When Ge2SeTe in No. 11 (under +2.4% shear between [010] and [100]) is calculated with LDA, the strain energy E_s is 2.764 meV per atom and the shearing stress is 1.532 GPa.

We ran PBE on Al2AsSb in No. 115 (-2% isotropic strain within the (001) plane) and found that its strain energy E_s is 6.402 meV per atom and its direction-averaged in-plane stress σ_ip (positive for tension) is -1.939 GPa.

When tetragonal germania (under +4.5% shear between [100] and [001]) is calculated with PBE, the strain energy E_s is 8.015 meV per atom and the shearing stress is 5.827 GPa.

We ran PET-MAD-S 1.6 (machine-learned potential) on Ni3Te2 in P21/m (-0.5% biaxial strain in the (001) plane) and found that its strain energy E_s is 0.391 meV per atom and its direction-averaged in-plane stress σ_ip (positive for tension) is -0.737 GPa.

We ran CHGNet 0.3.0 (machine-learned potential) on BST50 in No. 25 (under uniaxial strain of +0.75% in the [100] direction) and found that its strain energy E_s is 0.426 meV per atom and its uniaxial stress (+ tensile, − compressive) is 1.371 GPa.

We ran EAM (force field) on Al2CoCu in No. 67 ((001) in-plane biaxial strain of +3%, no out-of-plane cell relaxation) (remark: doubtful: it relaxed to a cell whose proportions differ from the given one's by over 8%) and found that its strain energy E_s is 18.13 meV per atom and its direction-averaged in-plane stress σ_ip (positive for tension) is 6.784 GPa.

When Al2As2InP in No. 44 (-1.2% isotropic strain within the (010) plane) is calculated with PBE, the strain energy E_s is 3.014 meV per atom and the direction-averaged in-plane stress σ_ip (positive for tension) is -1.651 GPa.

When N2OTi2 in No. 36 (-3% isotropic strain within the (100) plane) is calculated with SevenNet-0+D3(BJ) (machine-learned potential), the strain energy E_s is 6.236 meV per atom and the direction-averaged in-plane stress σ_ip (positive for tension) is -2.100 GPa.

When InN5Sc4 in No. 166 (+2% isotropic strain within the (0001) plane) is calculated with PET-OMat-S (machine-learned potential), the strain energy E_s is 12.32 meV per atom and the direction-averaged in-plane stress σ_ip (positive for tension) is 8.127 GPa.

We ran AM05 on hexagonal-diamond germanium in No. 194 (under uniaxial strain of +0.8% in the [11-20] direction) and found that its strain energy E_s is 0.558 meV per atom and its uniaxial stress (+ tensile, − compressive) is 0.907 GPa.

When MoSe8Ta2W in No. 156 ((0001) in-plane biaxial strain of +3%, no out-of-plane cell relaxation) is calculated with PBE+D3(BJ), the strain energy E_s is 23.44 meV per atom and the direction-averaged in-plane stress σ_ip (positive for tension) is 5.890 GPa.

When InAlO3 in R3 (-1% biaxial strain in the (0001) plane) is calculated with MACE-MPA-0 (machine-learned potential), the strain energy E_s is 2.868 meV per atom and the direction-averaged in-plane stress σ_ip (positive for tension) is -4.015 GPa.

We ran rev-vdW-DF2 on SiWO5 in Pm (+1.5% biaxial strain in the (001) plane) and found that its strain energy E_s is 1.928 meV per atom and its direction-averaged in-plane stress σ_ip (positive for tension) is 1.596 GPa.

We ran LDA on α-KHF2 in I4/mcm (-0.75% uniaxial strain along [110]) and found that its strain energy E_s is 0.151 meV per atom and its uniaxial stress (+ tensile, − compressive) is -0.526 GPa.

When Hg3SO6 in P3121 (+2.4% biaxial strain in the (0001) plane) is calculated with PET-OMat-S+D3(BJ) (machine-learned potential), the strain energy E_s is 7.878 meV per atom and the direction-averaged in-plane stress σ_ip (positive for tension) is 3.301 GPa.

We ran LDA on hexagonal boron nitride ((0001) in-plane biaxial strain of +3%, no out-of-plane cell relaxation) and found that its strain energy E_s is 50.86 meV per atom and its direction-averaged in-plane stress σ_ip (positive for tension) is 28.91 GPa.

We ran PET-MAD-S 1.6+D3(BJ) (machine-learned potential) on BiSb3Se3Te3 in No. 160 (under uniaxial strain of -1.6% in the [100] direction) and found that its strain energy E_s is 1.263 meV per atom and its uniaxial stress (+ tensile, − compressive) is -0.831 GPa.

When W2Se3S in Cm (+1.6% biaxial strain in the (001) plane) is calculated with GFN1-xTB (tight binding), the strain energy E_s is 5.988 meV per atom and the direction-averaged in-plane stress σ_ip (positive for tension) is 3.196 GPa.

When Ba4BiSb in No. 107 (-3% isotropic strain within the (001) plane) is calculated with PBEsol, the strain energy E_s is 11.12 meV per atom and the direction-averaged in-plane stress σ_ip (positive for tension) is -1.424 GPa.

We ran PBE on HfO6Sr2Zr in No. 14 (+1.6% isotropic strain within the (001) plane) and found that its strain energy E_s is 5.934 meV per atom and its direction-averaged in-plane stress σ_ip (positive for tension) is 4.361 GPa.

When Mo2Ta in No. 69 ((001) in-plane biaxial strain of +1.5%, no out-of-plane cell relaxation) is calculated with EAM (force field), the strain energy E_s is 12.08 meV per atom and the direction-averaged in-plane stress σ_ip (positive for tension) is 7.615 GPa.

When C3Si2Ta in No. 156 (+0.5% isotropic strain within the (0001) plane) is calculated with PET-OMat-S (machine-learned potential), the strain energy E_s is 0.827 meV per atom and the direction-averaged in-plane stress σ_ip (positive for tension) is 2.187 GPa.

When HfO2 in P42/nmc (-3.6% biaxial strain in the (001) plane) is calculated with MACE-MPA-0 (machine-learned potential), the strain energy E_s is 56.47 meV per atom and the direction-averaged in-plane stress σ_ip (positive for tension) is -23.45 GPa.

We ran PBE on Pb4Se3Te in No. 221 (under uniaxial strain of -3.6% in the [111] direction) and found that its strain energy E_s is 5.726 meV per atom and its uniaxial stress (+ tensile, − compressive) is -1.468 GPa.